Simulation summary

Formula; Symmetry; Case; Theory; Result
RuSiTa(010); Pnma; 5.8 Å thick; DFT-r2SCAN; work function 4.68 eV
Mg₂S₃Se₃Zn₄; Pm; bromine-for-selenium substitution (Br_Se) (site 3 of 3), sublattice concentration 1/6; optB88-vdW; "calculated largest gap near EF 1.667 eV; calculated E_gap (HOMO-LUMO) 0.000 eV"
Pt2Cu5Zn; Pbam; neutral Zn-on-Cu antisite (site 3 of 3), 32-atom cell, from the pure elements; MACE-MPA-0 (machine-learned potential); defect formation enthalpy ΔHf -0.52 eV
Co₂Sc(10-10); P6₃/mmc; 8.2 Å thick; HSE03; "electronic density of states near the Fermi level (within about 0.2 eV) 0.380 states/eV per atom; spin polarization near the Fermi level -0.66 %; maximum site-projected spin moment 2.123 Bohr magnetons"